First-principles data

non-crystalline Al2O3 carrying 7.2 fluorine atoms per nm² of surface, surface Al atom (bonded to 4 O; 2.7 Å below the surface's top heavy atom); r2SCAN+rVV10 (remark: one small patch, and a learned potential made the glass; the surface is metastable, as it has a lower form); min. Al-O bond distance: 1.76 angstrom; max. Al-O bond distance: 1.82 angstrom